| crystal | space group | case | theory | remark | result |
|---|---|---|---|---|---|
| amorphous gallium zinc oxide with an atomic Ga:Zn ratio of 1:2 | - | Zn atom (bonded to 4 O; 3.59 Å from the defect) at an O vacancy holding one H (charge -1; as H on metal; the missing O was bonded to 2 Ga and 1 Zn; nearest metals Zn at 1.6 Å, Ga at 1.8 Å, Zn at 3.0 Å, Ga at 3.2 Å and Zn at 3.3 Å) | DFT-r2SCAN | such values missed their lab check; a learned potential made the glass; metals trap two of the electrons, and in HSE06 such forms are almost never as stable as charge +1; the sign means little, as η is near 1 | C_Q(⁶⁷Zn) 18.8 MHz; electric-field-gradient (EFG) asymmetry η 0.93 |
| a-InGaZnO4 at a low density of 4.75 g/cm³ | - | O atom (bonded to 3 In; to 4 In without the defect; 2.93 Å from the defect) at an O vacancy (charge 0; the missing O was bonded to 3 In; nearest metals In at 1.9 Å, In at 2.0 Å, In at 3.0 Å, Zn at 3.3 Å and In at 3.6 Å) | HSE06 on r2SCAN geometries | such values missed their lab check; a learned potential made the glass; the sign means little, as η is near 1 | nuclear quadrupole coupling constant C_Q of ¹⁷O 2.65 MHz |
| Cu at the (10-13)[1-210] symmetric tilt grain boundary in hcp Ru | - | substituting for Ru, 2.25 solute atoms per nm² | LAK + Landauer transport | the same calculation in r2SCAN missed its lab check on pure metals' clean boundaries; may not be converged | additional specific resistance due to the solute 0.097 fΩ m²; RA product 0.416 fΩ m²; mean electron reflectance 42.3 %; specific Landauer conductance (per unit area) 1.018 ×10¹⁵ S/m² |
| alpha-quartz SiO2 | - | nearest-neighbor C_O–C_Si pair, charge -1, spin 1/2, about C1 symmetry, nucleus: C with 3 O at 1.39 to 1.42 Å and 1 C at 1.50 Å, part of the defect, 1.5 Å from the atom with the most spin | PBEsol on HSE06 geometries | this charge is never the stable one | isotropic ¹³C hyperfine coupling constant -27.3 MHz; dipolar ¹³C hyperfine coupling constant T (A∥ = a_iso + 2T) 1.59 MHz; local spin population from Voronoi analysis 0.010 electrons |
| W | Im-3m | jump of one solute Fe atom into a neighboring W vacancy, 2.74 Å jump with fractional vector 0.5, 0.5, 0.5 | r2SCAN + a wind-force scattering model | this method missed its lab check; its sign is often wrong in transition metals | electron-wind parameter K = ρZ_wind for I ∥ jump vector, counted negative when the wind drives the atom along the electron flow -82 μΩ·cm |
| Ta | Im-3m | under a constant hydrostatic tension of 2 GPa, in tension along [100], other stresses relaxed, stress and strain counted from the hydrostatic state | DFT-r2SCAN | - | σ_true (tension, ε = 1%) 1.31 GPa; σ_true (tension, ε = 2.5%) 3.34 GPa; σ_true (tension, ε = 5%) 6.53 GPa; σ_true (tension, ε = 7.5%) 8.77 GPa; σ_true (tension, ε = 10%) 10.7 GPa; σ_true (tension, ε = 12.5%) 12.1 GPa |
| a-C:H (36 at.% H, C96H54) | - | one H2 molecule, bottleneck of one simulation box, all-C ring of size 21, nearest atom of the unperturbed glass 1.46 Å from the center, minimum guest–host separation r(H···H) = 1.82 Å | transition-state theory on r2SCAN+rVV10 | this method missed its lab check on average over such films; the glass is a bond-switching model; uncertain by an order of magnitude or more; a real film may be far more permeable | log10 of that cell's dilute-gas permeability in mol/(m s Pa) at 25 °C -24.9; log10 of that cell's dilute-gas permeability in mol/(m s Pa) at 200 °C -20.4; log10 of that cell's dilute-gas permeability in mol/(m s Pa) at 400 °C -18.2 |
| polar orthorhombic (Pca21) ZrO2 | - | (001) film at 0% biaxial strain, uniform polarization reversal with oxygen crossing the cation planes, through Pbcm | DFT (LDA) | the same calculation in r2SCAN+rVV10 missed its lab check; real films switch at far lower fields | intrinsic Ec from the steepest slope of the path (forward) 14.6 MV/cm; homogeneous-switching coercive field from the path's steepest slope, backward 14.6 MV/cm |
| SiH2Br(ads) on Mo(111) | - | - | rev-vdW-DF2 | some starts fell apart, so it may be short-lived | shortest adsorbate-to-substrate Si–Mo bond distance 2.42 Å; shortest adsorbate-to-substrate H–Mo bond distance 1.97 Å; shortest adsorbate-to-substrate Br–Mo bond distance 2.66 Å; longest silicon-hydrogen bond length in the adsorbate 1.61 Å; silicon–bromine bond length in the adsorbate 2.49 Å |
| cubic ZnTe | F-43m | gallium replacing zinc at the intrinsic stacking fault on the (111) plane, charge state +1 | DFT-r2SCAN | - | QTAIM charge of Ga in the site adjacent to the fault plane 0.74 e; dNN(Ga), site closest to fault plane 2.654 Å; Bader charge on Ga in the bulk-like region far from the fault 0.73 e; nearest-neighbor distance of Ga far from the fault 2.652 Å |
| the gas-phase dissociation Se(CF3)Cl → Se(CF3) + Cl | - | - | ωB97M-V//ωB97X-D3(BJ) | not checked against measurements | energy required to break the bond at T = 0 K 2.58 eV |
| reaction CClBr3(g) → CBr3(g) + Cl(g) | - | - | CCSD(T)//ωB97X-D3(BJ) | not checked against measurements | energy required to break the bond at T = 0 K 2.89 eV |